DFT results

Calculations on a F-on-O substitution in Ruddlesden–Popper Ba3O7Sn2 (4e position (0, 0, 0.31), grown under conditions most conducive to this defect) with r2SCAN with HSE06 band edges yield a formation energy at the VBM for charge state +1 of -2.29 eV and a formation energy at the VBM for charge state 0 of 1.23 eV.
Calculations on Au on Si's site next to interstitial O in diamond cubic Si [Fd-3m] with HSE06 hybrid DFT yield a binding energy Eb (positive if bound) for Au_{Si}^{•} + O_{i}^{×} ⇌ (Au_{Si}–O_{i})^{•} of 0.63 eV, a binding energy Eb (positive if bound) for Au_{Si}^{×} + O_{i}^{×} ⇌ (Au_{Si}–O_{i})^{×} of 0.54 eV and a binding energy Eb (positive if bound) for Au_{Si}′ + O_{i}^{×} ⇌ (Au_{Si}–O_{i})′ of 0.51 eV.
Calculations on the (01-120) surface of HgCd4Te5 [R3m] (ending in HgCd4Te5 over HgCd4Te5, from the bulk band edges) with r2SCAN+rVV10 yield an ionization potential of 5.35 eV.
With r2SCAN meta-GGA, we obtain for the (10-10) facet of BO9Tb3W [P63, No. 173] (outermost layer O, subsurface O and O) (remark: 4f levels left out) a filled surface-state level above Ev of 0.34 eV and an isotropic surface stress f (tensile positive) of -1.0 N/m.
With DD-RSH-CAM, we obtain for a native Ga interstitial in BaF5Ga [P212121, No. 19] (remark: further charges may be stable) a (+1/+3) charge transition level above the VBM of 7.74 eV and a (+1/+3) charge transition level below the CBM of 4.71 eV.
With r2SCAN+rVV10 with HSE06 band edges, we obtain for Te vacancy in MgHg2Te3 [Cc] (site 4a at 0.37 0.08 0.13, in the growth that favours it most) (remark: further charges may be stable) a formation energy ΔEf with the Fermi level at the center of the bandgap of 1.38 eV.
Calculations on a Tb-on-Sc substitution in orthorhombic scandium molybdate (in the growth environment that most promotes this defect) with r2SCAN with HSE06 band edges (remark: further charges may be stable) yield a formation energy at the VBM for charge state 0 of 0.20 eV.
Calculations on the complex formed by a F-on-O substitution and a Sr-on-Hf substitution in ordered Hf0.5Zr0.5O2 [Pc, No. 7] (long-range-ordered alloy) with r2SCAN meta-GGA (remark: the host may rearrange around F_O–Sr_Hf(+2); the host may rearrange around F_O–Sr_Hf(+1)) yield a (+1/+2) charge transition level above the VBM of -0.02 eV.
Calculations on a native F interstitial in ReO3-type scandium fluoride with r2SCAN with HSE06 band edges yield a number of unpaired electrons in the +1 charge state of 0.00, a number of unpaired electrons in the 0 charge state of 1 and a number of unpaired electrons in the -1 charge state of 0.00.
Calculations on the (221) facet of AlB3O7Sr [Cmme, No. 67] (outermost layer half a plane of O, subsurface half a plane of O and BO) with r2SCAN meta-GGA yield an out-of-plane displacement of outer oxygen atoms (positive away from the slab centre) of 0.12 Å.
Calculations on EuH2I2Yb [P4mm, No. 99] with r2SCAN+rVV10 yield an E_f of -1.29 eV/atom.
With r2SCAN meta-GGA, we obtain for the (100) facet of FSSm [P4/nmm, No. 129] (outermost layer FSSm, subsurface FSSm, from the bulk band edges) (remark: 4f levels left out) an ionization potential of 5.74 eV.
With HSE06 hybrid DFT, we obtain for an Y-on-La antisite in La3O6Y [Ia-3, No. 206] a (0/+2) charge transition level above the VBM of 0.57 eV and a (0/+2) charge transition level below the CBM of 3.96 eV.
Calculations on the interchange of one In atom and one Zn atom in Ba3In2O11Zn5 [F-43m, No. 216] (charge: 0) with r2SCAN meta-GGA yield a site-exchange energy for two neighboring atoms of 1.57 eV.
With r2SCAN+rVV10 with HSE06 band edges, we obtain for an Al-on-Mg substitution in Be2MgTe3 [Cc, No. 9] a number of unpaired electrons in the +1 charge state of 0.00, a number of unpaired electrons in the 0 charge state of 1 and a number of unpaired electrons in the -1 charge state of 0.00.
With r2SCAN on a learned potential's paths, we obtain for migration of the O vacancy in ordered Hf0.75Ti0.25O2 [P-1, No. 2] (ion charge: -2, path: the easiest that leads in all three directions) a 3D migration barrier of 0.97 eV.
With r2SCAN meta-GGA, we obtain for the (001) facet of Rh2SnV [I4/mmm, No. 139] (outermost layer VSn, subsurface 2 Rh and, on the other side, outermost layer 2 Rh, subsurface VSn) an averaged surface energy E_surf of 2.02 J/m^2 and a directionally averaged mean tensile surface stress f of 2.8 N/m.
With r2SCAN with HSE06 band edges, we obtain for Al on Si's site in Ge2SiO6 [C2/c] (in the growth that favours it most) (remark: further charges may be stable) a formation energy ΔEf with the Fermi level at the center of the bandgap of 1.22 eV.
With DD-RSH-CAM, we obtain for P on Si's site in GeSi3O8 [P3221] (site 3a at 0.73 0 2/3) a (-1/+1) charge transition level above the VBM of 7.51 eV and a (-1/+1) charge transition level below the CBM of 2.45 eV.
With r2SCAN meta-GGA, we obtain for the (001) surface of Zr2Sn [Pnma] (ending in Zr over Sn) a γ_surf of 1.84 J/m^2.
With r2SCAN with HSE06 band edges, we obtain for a N-on-O substitution in polonium dioxide [Fm-3m, No. 225] a (+2/+3) charge transition level above the VBM of 1.19 eV and a (+2/+3) charge transition level below the CBM of 1.39 eV.
With r2SCAN+rVV10, we obtain for a neutral Br vacancy in CoSc7Br12 [R-3] (site 18f at 0.02 0.59 0.66, Br-rich) an unrelaxed defect formation energy of 3.99 eV and a ΔM_net of 1 μB.
With HSE06 hybrid DFT, we obtain for the (010) facet of CuLaO8W2 [P-1, No. 2] (outermost layer O, subsurface O, from the bulk band edges) an EA of 3.65 eV.
With r2SCAN meta-GGA, we obtain for a substitutionally disordered alloy of NbNi0.75Cr0.25P [Pnma, No. 62] an E_f of -0.85 eV/atom.
Calculations on a substitutionally disordered alloy of Ti0.633Zr0.367S3 [P21/m, No. 11] with HSE06 hybrid DFT yield a computed VBM–CBM gap of 1.39 eV.
Calculations on the (001) facet of L10 IrMn (outermost layer half a plane of Mn, subsurface Ir) with r2SCAN meta-GGA yield an out-of-plane displacement of outer manganese atoms (positive away from the slab centre) of -0.21 Å.
With r2SCAN meta-GGA, we obtain for the (10-11) facet of 1H-AlCaSi (outermost layer Al, subsurface Ca and, on the other side, outermost layer Si, subsurface Ca) an averaged surface energy E_surf of 0.82 J/m^2 and a directionally averaged mean tensile surface stress f of 0.8 N/m.
With r2SCAN+rVV10 with HSE06 band edges, we obtain for a vanadium-on-Ba substitution in ordered BaSe0.25S0.75 [Cmmm, No. 65] (Wyckoff 4j, x = 0, y = 0.25, z = 0.5) a (+2/+3) charge transition level above the VBM of 0.03 eV, a (+2/+3) charge transition level below the CBM of 2.96 eV, a (+1/+2) charge transition level above the VBM of 0.94 eV, a (+1/+2) charge transition level below the CBM of 2.05 eV, a (0/+1) charge transition level above the VBM of 1.75 eV and a (0/+1) charge transition level below the CBM of 1.25 eV.
With r2SCAN+U, we obtain for the (100) facet of trirutile iron tellurate (outermost layer 3 O, subsurface Fe2Te) a site-projected magnetic moment of the outermost Fe atoms of 3.72 μB.
Calculations on Al on Zn's site in CaZn(CO3)2 [R-3] with r2SCAN with HSE06 band edges (remark: further charges may be stable) yield a number of unpaired electrons in the +1 charge state of 0.00 and a number of unpaired electrons in the 0 charge state of 1.
With r2SCAN+rVV10 with HSE06 band edges, we obtain for an Al-on-Zn substitution in leiteite (zinc metaarsenite) (in the growth environment that most promotes this defect) a formation energy at the VBM for charge state +1 of -1.53 eV, a formation energy at the VBM for charge state 0 of 2.01 eV and a formation energy at the VBM for charge state -1 of 6.16 eV.
With HSE06 hybrid DFT, we obtain for the complex formed by a Ge-on-La substitution and a N-on-O substitution in hexagonal lanthanum oxide (remark: Ge_La–N_O(+5) may not be converged) a (+3/+5) charge transition level above the VBM of 1.56 eV and a (+3/+5) charge transition level below the CBM of 3.75 eV.